Calculated properties

Compound; Symmetry; System; Theory; Magnetization M [μB/atom]
GeCu₂O₄; C2/c; -0.5% biaxial strain in the (110) plane; DFT (r2SCAN); 0.00
Sn₂Co₂Au; Pmma; -; WC; 0.11